First-principles data

Task: estimate the r2SCAN result for NdAuAl (Pnma).
Answer: energy of formation -0.81 eV/atom

Q: What does r2SCAN+D4 give for Sb₃AsTe₆ (Cm, No. 8)?
A: The energy of formation is -0.09 eV/atom.

Task: estimate the r2SCAN result for BiHgO3 (R-3c).
Answer: energy of formation -0.75 eV/atom

Q: What does r2SCAN give for Fe₄GaAl₃ (Pmmm, No. 47)?
A: The energy of formation is -0.22 eV/atom.